Calculated properties

* PtGeS (Pca21): r²SCAN net moment 0.00 μB per atom
* PdAsPo (P213, #198): r2SCAN+rVV10 net moment 0.00 μB per atom
* Rb2Nb4O5F2 (I4/mmm, #139): PBEsol net moment 0.00 μB per atom
* Cs2HfCl6 (Fm-3m, #225): r²SCAN net moment 0.00 μB per atom
* ThRhGa (P-62m): r2SCAN+rVV10 net moment 0.00 μB per atom
* KTe (Cmcm): r2SCAN+rVV10 net moment 0.00 μB per atom
* GeCl4 (I-43m, #217): r2SCAN+rVV10 net moment 0.00 μB per atom
* KTaSe2 (P63/mmc): HSE06 net moment 0.00 μB per atom
* Cs3Rb(O2)2 (C2): r2SCAN+rVV10 net moment 0.00 μB per atom
* Na2CuSbS4 (I-42m, #121): r²SCAN net moment 0.00 μB per atom
* CsAgCdSe2 (Cmme, #67): r2SCAN+rVV10 net moment 0.00 μB per atom
* Y6C3I7 (Cm): r2SCAN+rVV10 net moment 0.00 μB per atom
* MgBe2Br6 (C2/m, #12): rev-vdW-DF2 net moment 0.00 μB per atom
* CsCl-type LaAg (Pm-3m): r²SCAN net moment 0.00 μB per atom
* Ac2Th2O6Te (I4/mmm, #139): r²SCAN net moment 0.00 μB per atom
* BaBeSi (P-6m2): r²SCAN net moment 0.00 μB per atom